{"formula": "SrO2", "sg": "P42/mnm", "xc": "r2SCAN shifted to the HSE06 gap", "optical absorption edge at 1 μm⁻¹ (direct transitions only) [eV]": 5.88, "computed blueshift of the absorption onset from the bandgap [eV]": 0.63, "optical absorption edge at 10 μm⁻¹ (direct transitions only) [eV]": 7.72, "linear absorption coefficient (direct transitions, 589 nm) [per μm]": 0.00, "maximum theoretical PV efficiency for a 0.5-micrometer-thick absorber (direct absorption only) [%]": 0.0}
{"formula": "NaPb2NpBr8", "sg": "P2/m", "xc": "r2SCAN+rVV10 shifted to the HSE06 gap", "optical absorption edge at 1 μm⁻¹ (direct transitions only) [eV]": 3.61, "computed blueshift of the absorption onset from the bandgap [eV]": 0.33, "optical absorption edge at 10 μm⁻¹ (direct transitions only) [eV]": 4.43, "linear absorption coefficient (direct transitions, 589 nm) [per μm]": 0.00, "maximum theoretical PV efficiency for a 0.5-micrometer-thick absorber (direct absorption only) [%]": 1.0}
{"formula": "ScGeNbO6", "sg": "P4_2nm", "xc": "r2SCAN shifted to the HSE06 gap", "optical absorption edge at 1 μm⁻¹ (direct transitions only) [eV]": 4.44, "computed blueshift of the absorption onset from the bandgap [eV]": 0.79, "optical absorption edge at 10 μm⁻¹ (direct transitions only) [eV]": 5.10, "linear absorption coefficient (direct transitions, 589 nm) [per μm]": 0.00, "maximum theoretical PV efficiency for a 0.5-micrometer-thick absorber (direct absorption only) [%]": 0.0}
{"formula": "C4H8Cl3MoO2", "sg": "P-1", "xc": "r2SCAN+rVV10 shifted to the HSE06 gap", "optical absorption edge at 1 μm⁻¹ (direct transitions only) [eV]": 2.88, "computed blueshift of the absorption onset from the bandgap [eV]": 0.01, "optical absorption edge at 10 μm⁻¹ (direct transitions only) [eV]": 4.40, "linear absorption coefficient (direct transitions, 589 nm) [per μm]": 0.00, "maximum theoretical PV efficiency for a 0.5-micrometer-thick absorber (direct absorption only) [%]": 3.1}
{"formula": "C10H12N4O4", "sg": "P2_1", "xc": "r2SCAN+rVV10 shifted to the HSE06 gap", "optical absorption edge at 1 μm⁻¹ (direct transitions only) [eV]": 4.80, "computed blueshift of the absorption onset from the bandgap [eV]": 0.04, "optical absorption edge at 10 μm⁻¹ (direct transitions only) [eV]": 4.83, "linear absorption coefficient (direct transitions, 589 nm) [per μm]": 0.00, "maximum theoretical PV efficiency for a 0.5-micrometer-thick absorber (direct absorption only) [%]": 0.0}
{"formula": "(NH4)2CrCl5·H2O", "sg": "Pnma", "xc": "r2SCAN+U+rVV10 shifted to the HSE06 gap", "optical absorption edge at 1 μm⁻¹ (direct transitions only) [eV]": 4.31, "computed blueshift of the absorption onset from the bandgap [eV]": 0.21, "optical absorption edge at 10 μm⁻¹ (direct transitions only) [eV]": 4.87, "linear absorption coefficient (direct transitions, 589 nm) [per μm]": 0.00, "maximum theoretical PV efficiency for a 0.5-micrometer-thick absorber (direct absorption only) [%]": 0.0}
{"formula": "La2O2(CN2)", "sg": "P-3m1", "xc": "r2SCAN shifted to the HSE06 gap", "optical absorption edge at 1 μm⁻¹ (direct transitions only) [eV]": 5.22, "computed blueshift of the absorption onset from the bandgap [eV]": 0.15, "optical absorption edge at 10 μm⁻¹ (direct transitions only) [eV]": 5.42, "linear absorption coefficient (direct transitions, 589 nm) [per μm]": 0.00, "maximum theoretical PV efficiency for a 0.5-micrometer-thick absorber (direct absorption only) [%]": 0.0}
{"formula": "Cs2(OH)At", "sg": "P2_1/m", "xc": "r2SCAN+rVV10 shifted to the HSE06 gap", "optical absorption edge at 1 μm⁻¹ (direct transitions only) [eV]": 4.03, "computed blueshift of the absorption onset from the bandgap [eV]": 0.13, "optical absorption edge at 10 μm⁻¹ (direct transitions only) [eV]": 5.03, "linear absorption coefficient (direct transitions, 589 nm) [per μm]": 0.00, "maximum theoretical PV efficiency for a 0.5-micrometer-thick absorber (direct absorption only) [%]": 0.0}
{"formula": "BaTmPuO6", "sg": "P-31c", "xc": "r2SCAN shifted to the HSE06 gap", "remark": "4f levels left out", "optical absorption edge at 1 μm⁻¹ (direct transitions only) [eV]": 3.29, "computed blueshift of the absorption onset from the bandgap [eV]": 0.09, "optical absorption edge at 10 μm⁻¹ (direct transitions only) [eV]": 3.65, "linear absorption coefficient (direct transitions, 589 nm) [per μm]": 0.00, "maximum theoretical PV efficiency for a 0.5-micrometer-thick absorber (direct absorption only) [%]": 2.3}
{"formula": "C4H4N2OS", "sg": "P21/c", "xc": "r2SCAN+rVV10 shifted to the HSE06 gap", "optical absorption edge at 1 μm⁻¹ (direct transitions only) [eV]": 3.24, "computed blueshift of the absorption onset from the bandgap [eV]": 0.00, "optical absorption edge at 10 μm⁻¹ (direct transitions only) [eV]": 3.39, "linear absorption coefficient (direct transitions, 589 nm) [per μm]": 0.00, "maximum theoretical PV efficiency for a 0.5-micrometer-thick absorber (direct absorption only) [%]": 2.6}
{"formula": "YIn4Br7", "sg": "C2/m", "xc": "r2SCAN+rVV10 shifted to the HSE06 gap", "optical absorption edge at 1 μm⁻¹ (direct transitions only) [eV]": 2.97, "computed blueshift of the absorption onset from the bandgap [eV]": 0.37, "optical absorption edge at 10 μm⁻¹ (direct transitions only) [eV]": 3.11, "linear absorption coefficient (direct transitions, 589 nm) [per μm]": 0.00, "maximum theoretical PV efficiency for a 0.5-micrometer-thick absorber (direct absorption only) [%]": 4.2}
{"formula": "KNaFe2Cl8", "sg": "C2/m", "xc": "r2SCAN+U+rVV10 shifted to the HSE06 gap", "optical absorption edge at 1 μm⁻¹ (direct transitions only) [eV]": 3.74, "computed blueshift of the absorption onset from the bandgap [eV]": 0.07, "optical absorption edge at 10 μm⁻¹ (direct transitions only) [eV]": 3.88, "linear absorption coefficient (direct transitions, 589 nm) [per μm]": 0.00, "maximum theoretical PV efficiency for a 0.5-micrometer-thick absorber (direct absorption only) [%]": 0.4}
{"formula": "DySBr", "sg": "Pmmn", "xc": "r2SCAN+rVV10 shifted to the HSE06 gap", "remark": "4f levels left out", "optical absorption edge at 1 μm⁻¹ (direct transitions only) [eV]": 4.23, "computed blueshift of the absorption onset from the bandgap [eV]": 0.48, "optical absorption edge at 10 μm⁻¹ (direct transitions only) [eV]": 4.38, "linear absorption coefficient (direct transitions, 589 nm) [per μm]": 0.00, "maximum theoretical PV efficiency for a 0.5-micrometer-thick absorber (direct absorption only) [%]": 0.0}
{"formula": "tripod kagome Gd3Mg2Sb3O14", "xc": "r2SCAN shifted to the HSE06 gap", "optical absorption edge at 1 μm⁻¹ (direct transitions only) [eV]": 5.00, "computed blueshift of the absorption onset from the bandgap [eV]": 0.38, "optical absorption edge at 10 μm⁻¹ (direct transitions only) [eV]": 5.79, "linear absorption coefficient (direct transitions, 589 nm) [per μm]": 0.00, "maximum theoretical PV efficiency for a 0.5-micrometer-thick absorber (direct absorption only) [%]": 0.0}
{"formula": "PaSiO4F", "sg": "C2/m", "xc": "r2SCAN shifted to the HSE06 gap", "optical absorption edge at 1 μm⁻¹ (direct transitions only) [eV]": 4.88, "computed blueshift of the absorption onset from the bandgap [eV]": 0.24, "optical absorption edge at 10 μm⁻¹ (direct transitions only) [eV]": 5.02, "linear absorption coefficient (direct transitions, 589 nm) [per μm]": 0.00, "maximum theoretical PV efficiency for a 0.5-micrometer-thick absorber (direct absorption only) [%]": 0.0}
{"formula": "Rb3(B12H12)At", "sg": "R-3m", "xc": "r2SCAN shifted to the HSE06 gap + spin-orbit coupling", "optical absorption edge at 1 μm⁻¹ (direct transitions only) [eV]": 4.64, "computed blueshift of the absorption onset from the bandgap [eV]": 0.09, "optical absorption edge at 10 μm⁻¹ (direct transitions only) [eV]": 5.69, "linear absorption coefficient (direct transitions, 589 nm) [per μm]": 0.00, "maximum theoretical PV efficiency for a 0.5-micrometer-thick absorber (direct absorption only) [%]": 0.0}
{"formula": "Ba3H2As4O14", "sg": "C2/c", "xc": "r2SCAN shifted to the HSE06 gap", "optical absorption edge at 1 μm⁻¹ (direct transitions only) [eV]": 6.07, "computed blueshift of the absorption onset from the bandgap [eV]": 0.42, "optical absorption edge at 10 μm⁻¹ (direct transitions only) [eV]": 6.66, "linear absorption coefficient (direct transitions, 589 nm) [per μm]": 0.00, "maximum theoretical PV efficiency for a 0.5-micrometer-thick absorber (direct absorption only) [%]": 0.0}
{"formula": "HgNp2Br6", "sg": "P-31m", "xc": "r2SCAN+rVV10 shifted to the HSE06 gap", "optical absorption edge at 1 μm⁻¹ (direct transitions only) [eV]": 3.22, "computed blueshift of the absorption onset from the bandgap [eV]": 0.12, "optical absorption edge at 10 μm⁻¹ (direct transitions only) [eV]": 4.32, "linear absorption coefficient (direct transitions, 589 nm) [per μm]": 0.00, "maximum theoretical PV efficiency for a 0.5-micrometer-thick absorber (direct absorption only) [%]": 1.4}
{"formula": "Sr6N3HI2", "sg": "P-3m1", "xc": "r2SCAN+rVV10 shifted to the HSE06 gap", "optical absorption edge at 1 μm⁻¹ (direct transitions only) [eV]": 2.90, "computed blueshift of the absorption onset from the bandgap [eV]": 0.04, "optical absorption edge at 10 μm⁻¹ (direct transitions only) [eV]": 3.34, "linear absorption coefficient (direct transitions, 589 nm) [per μm]": 0.00, "maximum theoretical PV efficiency for a 0.5-micrometer-thick absorber (direct absorption only) [%]": 5.6}
{"formula": "GaI2", "sg": "R3c", "xc": "r2SCAN+rVV10 shifted to the HSE06 gap", "optical absorption edge at 1 μm⁻¹ (direct transitions only) [eV]": 3.11, "computed blueshift of the absorption onset from the bandgap [eV]": 0.18, "optical absorption edge at 10 μm⁻¹ (direct transitions only) [eV]": 3.46, "linear absorption coefficient (direct transitions, 589 nm) [per μm]": 0.00, "maximum theoretical PV efficiency for a 0.5-micrometer-thick absorber (direct absorption only) [%]": 3.2}
{"formula": "Mn2AsPO7", "sg": "Cm", "xc": "r2SCAN+U shifted to the HSE06 gap", "optical absorption edge at 1 μm⁻¹ (direct transitions only) [eV]": 4.93, "computed blueshift of the absorption onset from the bandgap [eV]": 0.67, "optical absorption edge at 10 μm⁻¹ (direct transitions only) [eV]": 5.57, "linear absorption coefficient (direct transitions, 589 nm) [per μm]": 0.00, "maximum theoretical PV efficiency for a 0.5-micrometer-thick absorber (direct absorption only) [%]": 0.0}
{"formula": "Dion–Jacobson RbSr2Nb3O10", "xc": "r2SCAN shifted to the HSE06 gap", "optical absorption edge at 1 μm⁻¹ (direct transitions only) [eV]": 4.02, "computed blueshift of the absorption onset from the bandgap [eV]": 1.11, "optical absorption edge at 10 μm⁻¹ (direct transitions only) [eV]": 5.09, "linear absorption coefficient (direct transitions, 589 nm) [per μm]": 0.00, "maximum theoretical PV efficiency for a 0.5-micrometer-thick absorber (direct absorption only) [%]": 0.0}
{"formula": "NaSnICl2", "sg": "P2_1/m", "xc": "r2SCAN+rVV10 shifted to the HSE06 gap", "optical absorption edge at 1 μm⁻¹ (direct transitions only) [eV]": 3.58, "computed blueshift of the absorption onset from the bandgap [eV]": 0.08, "optical absorption edge at 10 μm⁻¹ (direct transitions only) [eV]": 3.85, "linear absorption coefficient (direct transitions, 589 nm) [per μm]": 0.00, "maximum theoretical PV efficiency for a 0.5-micrometer-thick absorber (direct absorption only) [%]": 0.9}
{"formula": "C14H4Br10", "sg": "P-1", "xc": "r2SCAN+rVV10 shifted to the HSE06 gap", "optical absorption edge at 1 μm⁻¹ (direct transitions only) [eV]": 4.08, "computed blueshift of the absorption onset from the bandgap [eV]": 0.61, "optical absorption edge at 10 μm⁻¹ (direct transitions only) [eV]": 4.58, "linear absorption coefficient (direct transitions, 589 nm) [per μm]": 0.00, "maximum theoretical PV efficiency for a 0.5-micrometer-thick absorber (direct absorption only) [%]": 0.1}
{"formula": "Ba2SeBr2", "sg": "R-3m", "xc": "r2SCAN+rVV10 shifted to the HSE06 gap", "optical absorption edge at 1 μm⁻¹ (direct transitions only) [eV]": 4.26, "computed blueshift of the absorption onset from the bandgap [eV]": 0.20, "optical absorption edge at 10 μm⁻¹ (direct transitions only) [eV]": 4.33, "linear absorption coefficient (direct transitions, 589 nm) [per μm]": 0.00, "maximum theoretical PV efficiency for a 0.5-micrometer-thick absorber (direct absorption only) [%]": 0.0}
{"formula": "HfSn2F8", "sg": "C2/m", "xc": "r2SCAN+rVV10 shifted to the HSE06 gap", "optical absorption edge at 1 μm⁻¹ (direct transitions only) [eV]": 5.38, "computed blueshift of the absorption onset from the bandgap [eV]": 0.33, "optical absorption edge at 10 μm⁻¹ (direct transitions only) [eV]": 5.39, "linear absorption coefficient (direct transitions, 589 nm) [per μm]": 0.00, "maximum theoretical PV efficiency for a 0.5-micrometer-thick absorber (direct absorption only) [%]": 0.0}
{"formula": "Ag3UBr2F6", "sg": "C2/m", "xc": "r2SCAN+U shifted to the HSE06 gap", "optical absorption edge at 1 μm⁻¹ (direct transitions only) [eV]": 3.09, "computed blueshift of the absorption onset from the bandgap [eV]": 0.15, "optical absorption edge at 10 μm⁻¹ (direct transitions only) [eV]": 4.42, "linear absorption coefficient (direct transitions, 589 nm) [per μm]": 0.00, "maximum theoretical PV efficiency for a 0.5-micrometer-thick absorber (direct absorption only) [%]": 3.7}
{"formula": "SrHf(PO4)2", "sg": "P-3", "xc": "r2SCAN shifted to the HSE06 gap", "optical absorption edge at 1 μm⁻¹ (direct transitions only) [eV]": 6.50, "computed blueshift of the absorption onset from the bandgap [eV]": 0.12, "optical absorption edge at 10 μm⁻¹ (direct transitions only) [eV]": 6.90, "linear absorption coefficient (direct transitions, 589 nm) [per μm]": 0.00, "maximum theoretical PV efficiency for a 0.5-micrometer-thick absorber (direct absorption only) [%]": 0.0}
{"formula": "Ba2CaUO6", "sg": "P2_1/c", "xc": "r2SCAN shifted to the HSE06 gap", "optical absorption edge at 1 μm⁻¹ (direct transitions only) [eV]": 4.81, "computed blueshift of the absorption onset from the bandgap [eV]": 0.68, "optical absorption edge at 10 μm⁻¹ (direct transitions only) [eV]": 5.08, "linear absorption coefficient (direct transitions, 589 nm) [per μm]": 0.00, "maximum theoretical PV efficiency for a 0.5-micrometer-thick absorber (direct absorption only) [%]": 0.0}
{"formula": "Bi3O3(PO4)", "sg": "C2/m", "xc": "r2SCAN shifted to the HSE06 gap", "optical absorption edge at 1 μm⁻¹ (direct transitions only) [eV]": 3.74, "computed blueshift of the absorption onset from the bandgap [eV]": 0.21, "optical absorption edge at 10 μm⁻¹ (direct transitions only) [eV]": 4.91, "linear absorption coefficient (direct transitions, 589 nm) [per μm]": 0.00, "maximum theoretical PV efficiency for a 0.5-micrometer-thick absorber (direct absorption only) [%]": 0.4}
{"formula": "FeInAlF6", "sg": "C2", "xc": "r2SCAN+U shifted to the HSE06 gap", "optical absorption edge at 1 μm⁻¹ (direct transitions only) [eV]": 4.96, "computed blueshift of the absorption onset from the bandgap [eV]": 0.99, "optical absorption edge at 10 μm⁻¹ (direct transitions only) [eV]": 5.09, "linear absorption coefficient (direct transitions, 589 nm) [per μm]": 0.00, "maximum theoretical PV efficiency for a 0.5-micrometer-thick absorber (direct absorption only) [%]": 0.0}
{"formula": "K2C5O9N8", "sg": "P-1", "xc": "r2SCAN shifted to the HSE06 gap", "optical absorption edge at 1 μm⁻¹ (direct transitions only) [eV]": 3.64, "computed blueshift of the absorption onset from the bandgap [eV]": 0.03, "optical absorption edge at 10 μm⁻¹ (direct transitions only) [eV]": 3.80, "linear absorption coefficient (direct transitions, 589 nm) [per μm]": 0.00, "maximum theoretical PV efficiency for a 0.5-micrometer-thick absorber (direct absorption only) [%]": 0.7}